{"formula": "tetragonal BaIr2Ga2 intermetallic", "sg": "I4/mmm, tetragonal", "case": "(001)-oriented surface", "xc": "DFT-r2SCAN", "surface energy γ [J/m²]": 0.89}
{"formula": "cubic Hf3Mo intermetallic", "sg": "Fm-3m, cubic", "case": "(311)-oriented surface, another termination", "xc": "r²SCAN+rVV10", "surface energy γ [J/m²]": 2.26}
{"formula": "rhombohedral scandium niobium nitride (ScNbN2)", "sg": "R-3m, rhombohedral", "case": "(10-14)-oriented surface", "xc": "DFT-PBE", "surface energy γ [J/m²]": 1.23}
{"formula": "orthorhombic Ca2Si", "sg": "Pnma", "case": "(011) surface", "xc": "DFT-r2SCAN", "surface energy γ [J/m²]": 0.80}
{"formula": "cubic KHF2 (potassium bifluoride)", "sg": "Pa-3, cubic", "case": "(210)-oriented surface", "xc": "r²SCAN+rVV10", "remark": "perhaps lowered by a distortion", "surface energy γ [J/m²]": 0.24}
{"formula": "rhombohedral thallium zirconium telluride (TlZrTe2)", "sg": "R3m, rhombohedral", "case": "(01-15)-oriented surface", "xc": "r²SCAN+rVV10", "surface energy γ [J/m²]": 0.45}
{"formula": "cubic CuS (copper(II) sulfide)", "sg": "F-43m, cubic", "case": "(311)-oriented surface", "xc": "DFT-r2SCAN", "surface energy γ [J/m²]": 0.60}
{"formula": "Hf2Hg", "sg": "I4/mmm", "case": "(001) surface, another cut", "xc": "r²SCAN+rVV10", "surface energy γ [J/m²]": 1.85}
{"formula": "SrPt", "sg": "P63/mmc", "case": "(10-10) surface", "xc": "DFT-PBE", "surface energy γ [J/m²]": 0.64}
{"formula": "tetragonal barium silver germanide (BaAg2Ge2)", "sg": "I4/mmm, tetragonal", "case": "(110)-oriented surface", "xc": "DFT-r2SCAN", "surface energy γ [J/m²]": 0.78}
{"formula": "chalcopyrite-type CuPN2", "case": "(211)-oriented surface", "xc": "DFT-r2SCAN", "remark": "may be polar", "surface energy γ [J/m²]": 1.71}
{"formula": "orthorhombic Ba2Y2Pd3Pt intermetallic", "sg": "Pmm2, orthorhombic", "case": "(001)-oriented surface", "xc": "DFT-r2SCAN", "surface energy γ [J/m²]": 0.21}
{"formula": "La2ScMgSb2", "sg": "P-4m2", "case": "(001) surface", "xc": "r²SCAN+rVV10", "surface energy γ [J/m²]": 0.75}
{"formula": "double perovskite BYNO", "case": "(100)-oriented surface, another termination", "xc": "DFT-r2SCAN", "surface energy γ [J/m²]": 1.29}
{"formula": "inverse perovskite Ce3InN", "case": "(110)-oriented surface", "xc": "DFT-PBE", "surface energy γ [J/m²]": 1.21}
{"formula": "monoclinic MoS3Cl", "sg": "C2, monoclinic", "case": "(001)-oriented surface", "xc": "r²SCAN+D4", "surface energy γ [J/m²]": 0.12}
{"formula": "LaAu2", "sg": "Imma", "case": "(121) surface", "xc": "r²SCAN+rVV10", "surface energy γ [J/m²]": 1.05}
{"formula": "orthorhombic cesium sodium palladium germanide (CsNaPd4Ge4)", "sg": "Pmc21, orthorhombic", "case": "(100)-oriented surface", "xc": "DFT-r2SCAN", "surface energy γ [J/m²]": 0.27}
{"formula": "TlSe-type InGaTe2", "case": "(100)-oriented surface", "xc": "r²SCAN+rVV10", "surface energy γ [J/m²]": 0.31}
{"formula": "CsCl-type LiPd", "sg": "Pm-3m, cubic", "case": "(210)-oriented surface", "xc": "r²SCAN+rVV10", "surface energy γ [J/m²]": 1.40}
{"formula": "delafossite silver cobalt oxide", "sg": "R-3m, rhombohedral", "case": "(01-15)-oriented surface, NSP calculation", "xc": "DFT-r2SCAN", "surface energy γ [J/m²]": 1.53}
{"formula": "monoclinic LaSBr (lanthanum sulfide bromide)", "sg": "P21/c, monoclinic", "case": "(11-1)-oriented surface", "xc": "r²SCAN+D4", "surface energy γ [J/m²]": 0.46}
{"formula": "cubic Sr3NTe", "sg": "Pm-3m, cubic", "case": "(100)-oriented surface", "xc": "r²SCAN+rVV10", "surface energy γ [J/m²]": 0.30}
{"formula": "scotlandite (lead sulfite)", "case": "(10-1)-oriented surface", "xc": "r²SCAN+rVV10", "surface energy γ [J/m²]": 0.51}
{"formula": "rhombohedral calcium lanthanum titanium oxide (CaLa2TiO6)", "sg": "R-3, rhombohedral", "case": "(11-20)-oriented surface", "xc": "DFT-r2SCAN", "remark": "perhaps lowered by a distortion", "surface energy γ [J/m²]": 0.88}
{"formula": "tetragonal calcium nickel boride (CaNi2B2)", "sg": "I4/mmm, tetragonal", "case": "(103)-oriented surface, NSP calculation", "xc": "DFT-r2SCAN", "surface energy γ [J/m²]": 1.29}
{"formula": "rhombohedral cesium carbide (Cs3C8)", "sg": "R-3m, rhombohedral", "case": "(0001)-oriented surface", "xc": "r²SCAN+rVV10", "surface energy γ [J/m²]": 0.12}
{"formula": "rhombohedral La2PTe", "sg": "R-3m, rhombohedral", "case": "(10-14)-oriented surface", "xc": "DFT-PBE", "surface energy γ [J/m²]": 0.52}
{"formula": "cubic VZn3 intermetallic", "sg": "Pm-3m, cubic", "case": "(100)-oriented surface", "xc": "DFT-PBE", "surface energy γ [J/m²]": 1.74}
{"formula": "BaPtP", "sg": "P-6m2", "case": "(11-22) surface", "xc": "DFT-r2SCAN", "surface energy γ [J/m²]": 0.73}
{"formula": "tetragonal cesium platinum germanide (CsPtGe3)", "sg": "I4mm, tetragonal", "case": "(001)-oriented surface, another termination", "xc": "r²SCAN+rVV10", "surface energy γ [J/m²]": 0.56}
{"formula": "orthorhombic BaCa2Au3 intermetallic", "sg": "Cmcm, orthorhombic", "case": "(010)-oriented surface", "xc": "DFT-PBE", "surface energy γ [J/m²]": 0.25}